| compound | space group | system | method | remark | result |
|---|---|---|---|---|---|
| (100)-oriented tetragonal Ni₇GaAs₂ surface | I4/mmm | 5.4 Å film | HSE06 | doubtful: it includes the strain energy of another functional's geometry | E_surf 1.54 J/m2 |
| Sc4AgCu | P4/mmm | - | PET-OMat-S (machine-learned potential) | - | GH 28.68 GPa; Young's modulus (Voigt–Reuss–Hill average) 75.11 GPa; c11 95.10 GPa; c12 42.80 GPa; c13 57.47 GPa; c33 86.38 GPa |
| monoclinic ordered Ga₀.₄Al₀.₆As | C2 | neutral antisite As on the Al sublattice (site 2 of 2), 40-atom cell | r2SCAN+D3(BJ)-ATM | - | calculated largest energy gap near the Fermi level 0.739 eV; calculated HOMO-LUMO energy gap ΔEHL 0.734 eV |
| trigonal AuSnBi | P3m1 | - | PET-OMat-S (machine-learned potential) | - | lowest optical phonon frequency at Γ (imaginary shown as negative) 74.20 1/cm |